DFT results

When Ca2OBrI in C2/m is calculated with r2SCAN, the crystallographic density D_x is 3.553 g/cm³, the mean nearest-neighbour (NN) spacing is 2.510 Å, the cell parameter a is 14.96 Å, the cell length b is 4.185 Å, the length of lattice vector c is 9.259 Å and the β (conventional cell) is 102.3 °.
When KGaTe2 in I-42d is calculated with HISS, the calculated minimum vertical band gap is 2.565 eV.